Calculated properties

Pt3CuAl8 (P4/mmm) | r2SCAN | total magnetic moment per atom 0.00 μB/atom
ScTi3CN3 (Pm-3m) | r2SCAN | total magnetic moment per atom 0.00 μB/atom
barium zincate (Cmcm) | r2SCAN | total magnetic moment per atom 0.00 μB/atom
CrB-type vanadium monoboride (Cmcm) | PBE | total magnetic moment per atom 0.00 μB/atom
IrICl2 (C2/m) | r2SCAN+rVV10 | total magnetic moment per atom 0.00 μB/atom
ThPoO4 (I41/a) | r2SCAN | total magnetic moment per atom 0.00 μB/atom
indium(I) tetrafluoroborate (F-43m) | r2SCAN+rVV10 | total magnetic moment per atom 0.00 μB/atom
silver antimony sulfide (C2) | rev-vdW-DF2 | total magnetic moment per atom 0.00 μB/atom
TlAgSe (Pnma) | r2SCAN+rVV10 | total magnetic moment per atom 0.00 μB/atom
Sr3Rh4Sn4 (I-43m) | r2SCAN | total magnetic moment per atom 0.00 μB/atom
RhCuZn2 (I4/mmm) | r2SCAN | total magnetic moment per atom 0.00 μB/atom
ordered BaHg0.5Zn0.5S2 (P21) | r2SCAN | total magnetic moment per atom 0.00 μB/atom
NaAgAl (Cmcm) | r2SCAN | total magnetic moment per atom 0.00 μB/atom
KCdP (P63/mmc) | r2SCAN | total magnetic moment per atom 0.00 μB/atom
sulfur diiodide (P42nm) | r2SCAN | total magnetic moment per atom 0.00 μB/atom
ErSc3O6 (R3) | r2SCAN (remark: 4f moments left out) | total magnetic moment per atom 0.00 μB/atom
MoTc3AlB4 (Pmm2) | HSE06 | total magnetic moment per atom 0.00 μB/atom
TlIF4 (I4/mcm) | HSE06 | total magnetic moment per atom 0.00 μB/atom
InThI (P4/nmm) | r2SCAN+rVV10 | total magnetic moment per atom 0.00 μB/atom
RbB2F7 (P1) | r2SCAN | total magnetic moment per atom 0.00 μB/atom
mercurous fluoride (I4/mmm) | HSE06+D3 | total magnetic moment per atom 0.00 μB/atom
Ba2Sr3Ge3 (I4cm) | r2SCAN | total magnetic moment per atom 0.00 μB/atom
ScIr2Al (Fm-3m) | r2SCAN | total magnetic moment per atom 0.00 μB/atom
potassium thioantimonate (Fmm2) | r2SCAN+rVV10 | total magnetic moment per atom 0.00 μB/atom